At the r2SCAN+SOC level, Li2In in Cmcm (r2SCAN structure, axes c < a < b) shows an average Fermi velocity of 9.35 ×10⁵ m/s.